Computed values

monoclinic LaTaO4(100)/cubic Ge(110) interface
functional: r2SCAN+rVV10 with HSE06 band edges
ΔEv (LaTaO4 relative to Ge): -4.09 eV
ΔEc (LaTaO4 relative to Ge): 0.239 eV